DFT results

Compound; Case; Theory; Remark; Infrared intensity per cell of a single line as high as the gain peak [km/mol]
adsorbate-free Ge(100) with tilted dimers in a p(2×2) arrangement; gain peak (mostly the rock of CH3 bonded to C) in the infrared difference spectrum (after less before, reacting groups only, field normal to the surface, 20 cm-1 line width) of the step Hf(NEtMe)4 → Hf(NEtMe)3* + NEtMe*, 1.3 nm² cell; r2SCAN+rVV10; "not checked against measurements; the product may have lower forms"; 6.3
pristine Si(001)(2×1); gain peak (mostly the scissor of BH2 bonded to C and Si) in the infrared difference spectrum (after less before, reacting groups only, field normal to the surface, 20 cm-1 line width) of the step BH3(g) → BH2* + H* (at the two atoms of one dimer (bare Si and bare C)), 2.4 nm² cell; r2SCAN+rVV10; "not checked against measurements; the product may have lower forms"; 9.6
NH2/NH-terminated β-Si3N4(0001) (6.0 NH2 nm⁻², 6.0 NH nm⁻²); gain peak (mostly the antisymmetric N-H stretch of hydrogen-bonded NH2 bonded to Si) in the infrared difference spectrum (after less before, reacting groups only, field normal to the surface, 20 cm-1 line width) of the step N-H* + Ru(EtCp)(dmpd) → N-Ru(EtCp)* + Hdmpd (dmpd = 2,4-dimethylpentadienyl), 1.5 nm² cell; r2SCAN+rVV10; "not checked against measurements; the product may have lower forms"; 16
α-cristobalite SiO2(101) with a single-silanol density of 4.9 nm⁻²; "gain peak (mostly the O-H stretch of weakly hydrogen-bonded OH bonded to Si; the 2nd highest in wavenumber of 3 such) in the infrared difference spectrum (after less before, reacting groups only, field normal to the surface, 20 cm-1 line width) of the step Zr-O-H* + HfCl4 → Zr-O-HfCl3* + HCl (earlier: ZrCl4 binds at O-H and loses Cl as HCl, then H2O replaces the grafted group's Cl with OH, releasing HCl (three times)), 1.6 nm² cell"; r2SCAN+rVV10; "not checked against measurements; the product may have lower forms"; 140
amorphous Al2O3 with 7.2 OH per nm²; "gain peak (mostly the bend of OH bonded to two Al; the lower in wavenumber of 2 such) in the infrared difference spectrum (after less before, reacting groups only, field normal to the surface, 20 cm-1 line width) of the step O-H* + HfCl4 → O-HfCl3* + HCl, 1.1 nm² cell"; r2SCAN+rVV10; "not checked against measurements; one small patch, and a learned potential made the glass; other bonds also changed, which the equation doesn't show; the product may have lower forms"; 15
AlN(10-10) fully covered with Al–OH and N–H groups (one adsorbate per top-layer Al or N); gain peak (mostly the antisymmetric C-H stretch of CH3 bonded to N) in the infrared difference spectrum (after less before, reacting groups only, field normal to the surface, 20 cm-1 line width) of the step O-H* + Hf(NMe2)4 → O-Hf(NMe2)3* + HNMe2, 0.9 nm² cell; r2SCAN+rVV10; "not checked against measurements; noisy force constants; the product may have lower forms"; 21
clean Ir(111) surface; gain peak (mostly the bend of CH bonded to two C and Ru) in the infrared difference spectrum (after less before, reacting groups only, field normal to the surface, 20 cm-1 line width) of the step Ru(EtCp)2 → C14H17Ru* + H* (Ru(EtCp)2 dissociates at a C-H bond of an ethyl's CH3), 1.0 nm² cell; r2SCAN+rVV10; "not checked against measurements; the product may have lower forms"; 1.4